Calculated properties

underdense amorphous InGaZnO4 of density 4.75 g/cm³, O atom (neighbours Zn at 2.05 Å (which has 5 O), In at 2.18 Å (5 O), In at 2.21 Å (6 O), In at 2.31 Å (6 O)), sample from quench run 1, no defects, structurally rearranged to lower energy, line broadening of 1 eV, absolute energy scale set by the measured peak of ZnO | LAK with a full core hole on r2SCAN geometries (remark: not checked against measurements; a learned potential made the glass) | maximum cross-section σ_max of the 1st of 2 O K-edge absorption peaks: 1.32 Mb | O K-edge absorption cross section at the 2nd of 2 peaks: 0.74 Mb